DFT results

We ran r²SCAN on Be₂Ge₃O₈ (P2₁/c, #14) and found that its density is 5.24 g/cm³, its energy above competing phases is 80 meV/atom and its cohesive energy is 5.33 eV/atom. We ran r2SCAN+U on CuBaCsO₂ (Pnma, #62) and found that its density is 5.41 g/cm³ and its energy above competing phases is 5 meV/atom. When MnLiF₃ (R3̄, #148) is calculated with r2SCAN+U, the density is 3.56 g/cm³ and the energy above competing phases is 43 meV/atom. We ran r²SCAN on HfSc₃Te₄ (P3̄m1, #164) and found that its density is 6.84 g/cm³, its energy above competing phases is 142 meV/atom, its cohesive energy is 4.57 eV/atom and its states at Fermi level is 0.77 per eV per atom.